[PBEsol] triclinic Pb6Te3SeBr4 [P1] (remark: doubtful): hole mass (harmonic mean over directions) = 0.497 m_e
[PBEsol] RbSrSb [P4/nmm] (remark: doubtful): hole mass (harmonic mean over directions) = 0.884 m_e
[r2SCAN+D3(BJ)-ATM+SOC] monoclinic Hf2ZrSnS8 [C2/m], 2D sheet, 1 layer: hole mass (harmonic mean over directions) = 0.369 m_e
[r²SCAN] monoclinic ordered Mg0.25Hg0.25Zn0.25Cd0.25S [Pm]: hole mass (harmonic mean over directions) = 0.467 m_e, energy of mixing from MgHgZn2S4 and MgHgCd2S4 in the R3m structure = -1.552 meV/atom
[mTASK] Li2Sr2AsP [Pmc21]: hole mass (harmonic mean over directions) = 0.517 m_e
[PBEsol] orthorhombic Sr2ZnPAs [Cmc21]: hole mass (harmonic mean over directions) = 0.280 m_e, shear modulus (Hill average) = 30.47 GPa, Young's modulus (Hill average) = 75.93 GPa, Poisson's ratio (Hill average) = 0.246, longitudinal speed of sound in a polycrystal = 4.463 km/s
[r²SCAN] monoclinic ordered Mg0.5Cd0.5Te0.25Se0.75 [C2]: hole mass (harmonic mean over directions) = 0.429 m_e, shear modulus (Hill average) = 15.66 GPa, Young's modulus (Hill average) = 42.29 GPa, energy of mixing from MgCdSe2 and MgCdTe2 in the I-42d structure = 9.475 meV/atom, Poisson's ratio (Hill average) = 0.350, longitudinal speed of sound in a polycrystal = 3.864 km/s
[HSE06] orthorhombic K2HfH4F2 [Amm2]: hole mass (harmonic mean over directions) = 1.627 m_e
[PBEsol] monoclinic Ra2Na3AgSi2S8 [P2]: hole mass (harmonic mean over directions) = 1.154 m_e, median energy of the optical transitions = 6.270 eV, energy of mixing from RaAg2SiS4 and RaNa2SiS4 in the I222 structure = 0.774 meV/atom
[LDA] orthorhombic RbBeCl3 [Cmc21]: hole mass (harmonic mean over directions) = 2.308 m_e
[vdW-DF3-opt2] cubic Ca3SnSe4 [Pm-3m] (remark: doubtful: the gap is so narrow that the bands may be inverted): hole mass (harmonic mean over directions) = 0.031 m_e
[LDA] triclinic ordered Mg0.2Zn0.4Hg0.4Se0.4Te0.6 [P1]: hole mass (harmonic mean over directions) = 0.143 m_e